monoclinic indium monoselenide was studied in HSE06+D3, where its net spin moment equals 0.00 μ_B/atom. GeMn2O8Zn2 (C2/m, no. 12) was studied in DFT (r2SCAN), where its net spin moment equals 0.00 μ_B/atom.